DFT results

Q: What does r2SCAN with HSE06 band edges give for Ga on N's site in ScGa3N4 (Cm) (site 2a at 0.31 0 0.3, in the growth that favours it most) (remark: further charges may be stable)?
A: The formation energy (charge -2, Fermi level at VBM) is 9.62 eV.

Q: What does HSE06 give for a selenium monovacancy (V_Se) in tetragonal ordered Mg0.5Zn0.5Se (P-4m2)?
A: The transition level ε(0/2+) measured from the VBM is 1.69 eV, the transition level ε(0/2+) measured down from the CBM is 1.25 eV, the transition level ε(−/0) measured from the VBM is 2.88 eV and the transition level ε(−/0) measured down from the CBM is 0.06 eV.